Ba$_{3}$Pt$_{4}$Al$_{4}$ (space group Cmcm), r2SCAN structure, axes b < a < c by r²SCAN + spin-orbit coupling -> mean Fermi velocity v$_{F}$ 3.32 ×10⁵ m/s
gas-phase abstraction TiCpCl3 + SiH3 → TiCpCl2 + SiH3Cl by transition-state theory with Eckart tunneling on r²SCAN-D4//ωB97X-D3(BJ) (remark: not checked against measurements; overstated, as the saddle lies below the reactants) -> log₁₀ of the rate coefficient in cm³ molecule⁻¹ s⁻¹ at 100 °C in the high-pressure limit -13.3, log₁₀ of the rate coefficient in cm³ molecule⁻¹ s⁻¹ at 200 °C in the high-pressure limit -13.4, log₁₀ of the rate coefficient in cm³ molecule⁻¹ s⁻¹ at 300 °C in the high-pressure limit -13.5, log₁₀ of the rate coefficient in cm³ molecule⁻¹ s⁻¹ at 400 °C in the high-pressure limit -13.6
tetragonal barium titanium oxide (space group P4mm), substitutional W impurity at the Ba site ($\mathrm{W_{Ba}}$) by r²SCAN with HSE06 band edges (remark: the perfect host is probably unstable at 0 K; spin-orbit coupling matters here, and is left out; less sure for a partly filled d or f shell; a charge may not be stable; the host's gap is unsure) -> trap level E$_{t}$ − E$_{v}$ (4+/3+) 2.34 eV, trap depth E$_{c}$ − E$_{t}$ (4+/3+) 0.97 eV, trap level E$_{t}$ − E$_{v}$ (3+/2+) 2.52 eV, trap depth E$_{c}$ − E$_{t}$ (3+/2+) 0.79 eV
gas-phase reaction CH3CH2SH + SiCl(OSiH3)3 → HCl + Si(OSiH3)3(SCH2CH3), second reactant: a molecular model of a chloride; surface modeled: silica by ωB97X-D3(BJ) -> r(H–Cl) for the bond formed in the first product 1.28 Å, Mayer bond order of the first product's new hydrogen–chlorine bond 0.99, new Si–S bond length in the second product 2.11 Å, Mayer bond order of the new Si-S bond in the second product 1.16, Hirshfeld charge q(Si) at the reaction site of product 2 0.52 e
MeSH adsorbed on fluorinated monoclinic HfO2(-111), with 18.3 F per nm², coverage 0.76 per nm², intact by r²SCAN+rVV10 (remark: the surface is metastable, as it has a lower form; a bond of the surface opens) -> E$_{def}$(surface) 0.46 eV, deformation energy of the adsorbate 0.01 eV, interaction energy (E$_{int}$) of the distorted fragments, adsorbate and surface -1.38 eV, nonlocal vdW term of the adsorption energy -0.29 eV, ΔZPVE upon adsorption 0.08 eV, highest adsorbate harmonic frequency 3184 cm^-1
interstitial H near the interface of nitrided SiO2 on 4H-SiC(11-20), 5.3 Å into the 4H-SiC from interface 2, bonded to 1 C + 1 Si at charge +1, bonded to 4 Si at charge -1 by HSE06 (remark: one site in one model) -> total spin magnetization in charge state 0 1 μB, IAO charge on the hydrogen atom (q = 0) 0.02 e, peak single-atom spin from Hirshfeld population analysis, on H, in the 0 charge state 0.27 μB
aqueous conversion of [Mn(C2H2N3)(H2O)5]⁺ (octahedral, sextet, ligand bound by 1 ring N) to [Mn(C2H3N3)(OH)(H2O)3]⁺ (trigonal bipyramidal, sextet, ligand bound by 1 ring N, protonated at ring N), balanced by liquid water; ligand, in any protonation state: 1,2,4-triazole by PBE0-D3(BJ)/SMD//B3LYP-D4 with no outer waters (remark: not checked against measurements) -> change in standard Gibbs free energy at 25 °C 25.5 kJ mol⁻¹
Nb_Mo defect in a free-standing 2H-MoTe$_{2}$ monolayer by rev-vdW-DF2 -> stable defect charge q (E$_{F}$ = midgap) -1 e
metallic rhodium (Rh) (space group Fm$\bar{3}$m), nickel as a solute on the (111) face, unreconstructed, with the B step (close-packed, with a triangular microfacet), on the vicinal (332) surface with terraces 12.3 Å wide, one Ni per 8.0 Å of step by LDA on rescaled PBEsol geometries (remark: not checked against measurements) -> energetic preference for the best step site over the best terrace site (positive for accumulation at steps) 0.18 eV, change in step line energy upon Ni segregation from the terrace to the step edge -22 meV/Å, log10 enrichment factor of the preferred step site over the preferred terrace site from dilute-limit Boltzmann statistics at 25 °C 3.0, log10 enrichment factor of the preferred step site over the preferred terrace site from dilute-limit Boltzmann statistics at 200 °C 1.9, log10 enrichment factor of the preferred step site over the preferred terrace site from dilute-limit Boltzmann statistics at 400 °C 1.3
amorphous indium-gallium oxide (2:1 In:Ga), O atom (bonded to 2 In and 1 Ga at 1.90 to 2.17 Å), defect-free, quenched sample 2 by r2SCAN (remark: such values missed their lab check; a learned potential made the glass) -> C_Q (e²qQ/h) of ¹⁷O 2.22 MHz, EFG asymmetry parameter η 0.69
V_O–2H complex near the interface of a-Al$_{2}$O$_{3}$ on a-InGa$_{3}$Zn$_{2}$O$_{8}$, 1.1 Å into the amorphous InGa3Zn2O8 from interface 1 by HISS (remark: one site in one model; the glass itself may hold the carrier; the passivant doesn't stay bonded at the defect; includes a wider rearrangement of the stack; the same calculation in HSE06 missed its lab check) -> (+4/+2) charge transition level above the VBM of amorphous InGa$_{3}$Zn$_{2}$O$_{8}$ 2.92 eV
adsorbed SiHBr$_{2}$ on the Si termination of C49-TiSi$_{2}$(021) (indexed with a < c < b) by RPBE//rev-vdW-DF2 (remark: the same calculation in rev-vdW-DF2 missed its lab check) -> formation energy w.r.t. HBr(g) + SiH$_{4}$(g) + H$_{2}$(g) -1.59 eV
free-standing ZrO$_{2}$ slab (parent phase: monoclinic P21/c, orientation: ($\bar{1}$11), cation layers: 5), with 1 H2O taken up on each face per 44 Å² cell by r²SCAN on r²SCAN+rVV10 geometries (remark: the same calculation in r2SCAN+rVV10 missed its lab check) -> surface energy per unit area (mean of both faces, relative to the crystal and free H2O at 0 K) 0.64 J/m², adsorption energy per H$_{2}$O relative to the bare film (negative if favorable) -1.388 eV
amorphous In-Ga-Zn-O (In:Ga:Zn = 1:1:2), 18 In atoms, defect-free, quenched sample 1 by HSE06 on r²SCAN geometries (remark: such values missed their lab check, which had only other elements; a learned potential made the glass) -> site-averaged absolute value of C_Q for ¹¹⁵In (all In sites) 212 MHz, site-averaged magnitude of the ¹¹⁵In NMR quadrupolar coupling C_Q (5 sites with 5 O in the first coordination shell) 217 MHz, site-averaged magnitude of the ¹¹⁵In NMR quadrupolar coupling C_Q (11 sites with 6 O in the first coordination shell) 190 MHz
the gas-phase reaction GeF → Ge + F by ωB97M-V//PBE0-D3(BJ) -> enthalpy of bond dissociation at 298 K 506.7 kJ mol⁻¹, reaction free energy at 298 K and 1 bar 479 kJ mol⁻¹, reaction free energy at 500 K and 1 bar 460 kJ mol⁻¹, reaction free energy at 700 K and 1 bar 439 kJ mol⁻¹
cleavage of the Ge–S bond by H$_{3}$PO$_{4}$ in water for the GeH$_{2}$(OH)-SGeH$_{3}$ cluster model of GeS$_{2}$, 3 further explicit waters, etchant at 1 mol/L, direct path with no adduct by ωB97M-V/C-PCM//B3LYP-D4 (remark: this method missed its lab check) -> relative Gibbs energy of the pre-reactive complex (25 °C, separated reactants as zero) 25.7 kJ mol⁻¹, Gibbs energy of activation Δ‡G with respect to the separate reactants (Ge-O forms as Ge-S breaks, transfer of 2 H, T = 25 °C) 82.5 kJ mol⁻¹, Gibbs free energy of the product complex relative to the separated reactants at 25 °C 32.6 kJ mol⁻¹
diamond (carbon), O-Al pair ($\mathrm{O_{C}}$–$\mathrm{Al_{C}}$), charge -1, atom: C with 3 C at 1.48 to 1.55 Å and 1 Al at 2.23 Å, 2.2 Å from the defect by r²SCAN ΔSCF (remark: such values missed their lab check) -> E$_{B}$(C 1s) − E$_{B}$(C 1s, perfect crystal) -3.67 eV, initial-state term of ΔE$_{B}$(C 1s) (defective minus perfect crystal) -3.52 eV, final-state contribution to the C 1s core-level shift relative to the perfect crystal -0.15 eV
Si(100)-(2×1) surface with every surface dimer terminated by one F per atom, etch step (*Si)2GeF2 + HF(g) → (*Si)GeF3 + *SiH (HF breaking the Ge-Si back bond; once the site has reacted with 1 F2; Ge in place of the reacting Si atom), 1.18 nm² cell by ωB97M-V//r²SCAN+rVV10 with a CCSD(T) cluster correction (remark: not checked against measurements) -> reactant adsorption energy before reaction (negative means binding) -0.34 eV, reaction energy ΔE$_{r}$ from the isolated reactants to the product -0.22 eV
wurtzite zinc(II) oxide (space group P6$_{3}$mc), vacancy-Si pair ($\mathrm{V_{Zn}}$–$\mathrm{Si_{Zn}}$), charge +1, spin 1/2, about C1 symmetry, nucleus: Zn with 4 O at 1.97 to 1.98 Å, 3.56 Å from the atom with the most spin by HSE06 (remark: the sign means little, as η is near 1) -> ⁶⁷Zn electric quadrupole coupling e²qQ/h -1.62 MHz, EFG asymmetry parameter η 0.90
clean Ru(0001) vs. a-Si$_{3}$N$_{4}$, σ(NH$_{2}$) = 4.3 nm⁻², σ(NH) = 4.3 nm⁻², initial uptake of bis(ethylcyclopentadienyl)ruthenium after the inhibitor 1-hexyne (100 Pa; a full layer wherever it stays), precursor at 10 Pa by transition-state theory on optB88-vdW//r²SCAN+rVV10 (no better than guessing on published processes) (remark: r2SCAN+rVV10 missed its lab check on sticking probabilities; first steps on ideal surfaces, not a film's selectivity; one patch of a glass that a learned potential made; the slab has a lower form; this approach missed its lab check on selectivity; uptake on Ru(0001) is rough; uptake on Si3N4 is rough) -> log10[uptake rate on Ru(0001) / uptake rate on Si$_{3}$N$_{4}$] at 150 °C -37.3, log10[uptake rate on Ru(0001) / uptake rate on Si$_{3}$N$_{4}$] at 250 °C -30.2, log10[uptake rate on Ru(0001) / uptake rate on Si$_{3}$N$_{4}$] at 350 °C -25.3
system of two uncharged Sr atoms in free space, lowest electronic state found, relative to the separate atoms by scalar-relativistic CCSD(T) (remark: not checked against measurements) -> E$_{int}$ at R = 1.6 Å 28.10 eV, E$_{int}$ at R = 1.8 Å 15.79 eV, E$_{int}$ at R = 2 Å 9.387 eV, E$_{int}$ at R = 2.2 Å 5.993 eV, E$_{int}$ at R = 2.4 Å 4.189 eV, E$_{int}$ at R = 2.6 Å 3.176 eV
Ru2Si3 (space group Pbcn) by RPBE//rev-vdW-DF2 (remark: not checked against measurements) -> free energy of formation at 200 °C from harmonic phonons -0.596 eV per atom, free energy of formation at 300 °C from harmonic phonons -0.596 eV per atom, free energy of formation at 400 °C from harmonic phonons -0.596 eV per atom
non-crystalline SiO$_{2}$ with 4.1 surface OH groups per square nanometer, MoO2Br2 adsorbed on a full inhibitor layer of acetic acid (bound by AcOH + OH* → C2H3O2* + H2O; 3.4 per nm²), 1.45 nm² cell, gas at 10 Pa by transition-state theory on HSE06-D3(BJ)//r²SCAN+rVV10 (remark: not checked against measurements; one patch of a glass that a learned potential made; the slab has a lower form; with estimated vibrations) -> log10(θ) at adsorption-desorption equilibrium for the intact molecule, 400 °C, reactions ignored -7.0
the reaction SiCl3CH2CHCH2* → SiCl2CH2CHCH2* + Cl* on Si-terminated MnP-type RhSi(011) (axes b < a < c) by harmonic transition-state theory on RPBE//rev-vdW-DF2 -> log10 of the site-normalized backward rate constant in s⁻¹ at unit coverages, 300 °C -4.4, log10 of the reaction probability per gas-surface collision at 300 °C -17.5